Simulation summary

Within r²SCAN, Ta4PdCu (space group P4/mmm) (remark: doubtful: the cell is unstable against strain in DFT) is found to have a second-order elastic constant C11 of 296.9 GPa, a second-order elastic constant C12 of 169.0 GPa, a second-order elastic constant C13 of 144.9 GPa, a second-order elastic constant C33 of 310.4 GPa and a second-order elastic constant C44 of 64.35 GPa. Within PET-OMat-S (machine-learned potential), CuSnNS (space group R3̄m) is found to have a second-order elastic constant C11 of 136.4 GPa, a second-order elastic constant C12 of 108.7 GPa, a second-order elastic constant C13 of 37.25 GPa, a second-order elastic constant C33 of 134.6 GPa and a second-order elastic constant C44 of 0.12 GPa. Ti2CrRuN4 (space group P3m1) was studied in SevenNet-0 (machine-learned potential), where its second-order elastic constant C11 equals 265.2 GPa, its second-order elastic constant C12 equals 274.5 GPa, its second-order elastic constant C13 equals 118.6 GPa, its second-order elastic constant C33 equals 461.3 GPa and its second-order elastic constant C44 equals -549.9 GPa. Within PET-OMat-S+D3(BJ) (machine-learned potential), Ba3As2N (space group P-62m) is found to have a second-order elastic constant C11 of 49.26 GPa, a second-order elastic constant C12 of 28.97 GPa, a second-order elastic constant C13 of 19.07 GPa, a second-order elastic constant C33 of 47.10 GPa and a second-order elastic constant C44 of -15.55 GPa. Within GGA-PBEsol, TaAs (tantalum monoarsenide) (space group P6₃/mmc) (remark: doubtful: the cell is unstable against strain in DFT) is found to have a second-order elastic constant C11 of 168.5 GPa, a second-order elastic constant C12 of 191.1 GPa, a second-order elastic constant C13 of 30.09 GPa, a second-order elastic constant C33 of 382.2 GPa and a second-order elastic constant C44 of 6.56 GPa. Within GGA-PBEsol, In₂CaGe (space group Fm3̄m) (remark: doubtful: the cell is unstable against strain in DFT) is found to have a second-order elastic constant C11 of 31.13 GPa, a second-order elastic constant C12 of 50.87 GPa and a second-order elastic constant C44 of 11.58 GPa. Within PET-OMat-S (machine-learned potential), MgTaRh2 (space group Fm-3m) is found to have a second-order elastic constant C11 of 186.1 GPa, a second-order elastic constant C12 of 187.2 GPa and a second-order elastic constant C44 of 79.71 GPa. Within r²SCAN, MnCo₃ (space group P6̄m2) (remark: doubtful) is found to have a second-order elastic constant C11 of -210.0 GPa, a second-order elastic constant C12 of 626.4 GPa, a second-order elastic constant C13 of 109.0 GPa, a second-order elastic constant C33 of 322.1 GPa, a second-order elastic constant C44 of 7.91 GPa and an orbital magnetic moment μL of the most magnetic species of 0.093 μB. Within GGA-PBEsol, Ni₃PdInBi (space group P6̄m2) (remark: doubtful: the cell is unstable against strain in DFT) is found to have a second-order elastic constant C11 of 115.8 GPa, a second-order elastic constant C12 of 234.0 GPa, a second-order elastic constant C13 of 68.50 GPa, a second-order elastic constant C33 of 263.2 GPa and a second-order elastic constant C44 of 9.85 GPa. LaO₂ (space group Fm3̄m) was studied in MACE-MPA-0 (machine-learned potential) (remark: doubtful: the cell is unstable against strain in DFT), where its second-order elastic constant C11 equals 95.56 GPa, its second-order elastic constant C12 equals 115.0 GPa and its second-order elastic constant C44 equals 33.01 GPa. La₂PdAgO₆ (space group R3̄) was studied in SevenNet-l3i5 (machine-learned potential), where its second-order elastic constant C11 equals 146.1 GPa, its second-order elastic constant C12 equals 106.7 GPa, its second-order elastic constant C13 equals 57.64 GPa, its second-order elastic constant C33 equals 109.9 GPa and its second-order elastic constant C44 equals 6.92 GPa. YFe₂CoC (space group P4/mmm) was studied in r²SCAN (remark: doubtful: the cell is unstable against strain in DFT), where its second-order elastic constant C11 equals 103.1 GPa, its second-order elastic constant C12 equals 232.2 GPa, its second-order elastic constant C13 equals 93.92 GPa, its second-order elastic constant C33 equals 205.4 GPa and its second-order elastic constant C44 equals -113.1 GPa. CuAl₂ (copper dialuminide) (space group I4/mmm) was studied in DFT-LDA (remark: doubtful: differences from other cells or methods may come from unequal k-meshes, smearings or other settings), where its second-order elastic constant C11 equals 173.4 GPa, its second-order elastic constant C12 equals 90.24 GPa, its second-order elastic constant C13 equals 63.54 GPa, its second-order elastic constant C33 equals 184.4 GPa and its second-order elastic constant C44 equals -5.72 GPa. PdNi6Cu2In3 (space group P3m1) was studied in PET-OMat-S (machine-learned potential), where its second-order elastic constant C11 equals 228.1 GPa, its second-order elastic constant C12 equals 119.9 GPa, its second-order elastic constant C13 equals 86.73 GPa, its second-order elastic constant C33 equals 215.4 GPa and its second-order elastic constant C44 equals 20.09 GPa. AmNTe (space group P4/nmm) was studied in r²SCAN+D3(BJ) (remark: doubtful), where its second-order elastic constant C11 equals 159.4 GPa, its second-order elastic constant C12 equals 48.33 GPa, its second-order elastic constant C13 equals 48.36 GPa, its second-order elastic constant C33 equals 74.92 GPa and its second-order elastic constant C44 equals -55.15 GPa. Within PET-OMat-S (machine-learned potential), WCu₂Co (space group R3̄m) is found to have a second-order elastic constant C11 of 249.0 GPa, a second-order elastic constant C12 of 220.6 GPa, a second-order elastic constant C13 of 97.11 GPa, a second-order elastic constant C33 of 298.9 GPa and a second-order elastic constant C44 of 63.08 GPa.